Calculated properties

According to r2SCAN meta-GGA, Rh3Ni4Co2 (space group P-1, No. 2) has a magnetic moment per atom of 1.1 Bohr magnetons per atom.
According to r2SCAN meta-GGA, PtIrCo (space group I4mm, No. 107) has a magnetic moment per atom of 0.0 Bohr magnetons per atom.
According to r2SCAN meta-GGA, PdFe4Hf (space group F-43m, No. 216) has a magnetic moment per atom of 1.6 Bohr magnetons per atom.
According to r2SCAN+rVV10, CeEuTe6 (space group Amm2) has a magnetic moment per atom of 0.0 Bohr magnetons per atom.
At the r2SCAN+rVV10 level, PaSr3Na2S6 (space group C2/m, No. 12) shows a magnetic moment per atom of 0.1 Bohr magnetons per atom.
According to r2SCAN+U, NpCrF6 (space group C2/m, No. 12) has a magnetic moment per atom of 0.0 Bohr magnetons per atom.
At the r2SCAN meta-GGA level, NpCe3Ca2N6 (space group C2/m, No. 12) shows a magnetic moment per atom of 0.4 Bohr magnetons per atom.
According to r2SCAN meta-GGA, MnW8 (space group I4/mmm, No. 139) has a magnetic moment per atom of 0.3 Bohr magnetons per atom.
At the r2SCAN meta-GGA level, Zn6AuMn (space group P4/mmm, No. 123) shows a magnetic moment per atom of 0.4 Bohr magnetons per atom.
At the r2SCAN+U level, VNpInCl6 (space group P-31c, No. 163) shows a magnetic moment per atom of 0.0 Bohr magnetons per atom.
According to r2SCAN meta-GGA, VLi2TeO6 (space group Pnn2, No. 34) has a magnetic moment per atom of 0.0 Bohr magnetons per atom.
According to r2SCAN+rVV10, LaUO2I2 (space group P4mm) has a magnetic moment per atom of 0.0 Bohr magnetons per atom.
At the r2SCAN meta-GGA level, Al3Pd2Ce (space group P6/mmm, No. 191) shows a magnetic moment per atom of 0.0 Bohr magnetons per atom.
At the r2SCAN+U level, FeCuLaCaO6 (space group Pc, No. 7) shows a magnetic moment per atom of 0.2 Bohr magnetons per atom.
At the r2SCAN meta-GGA level, AlNb3Ti4 (space group P4/mmm, No. 123) shows a magnetic moment per atom of 0.0 Bohr magnetons per atom.
According to r2SCAN meta-GGA, Mn4ZnS8 (space group F-43m, No. 216) has a magnetic moment per atom of 1.1 Bohr magnetons per atom.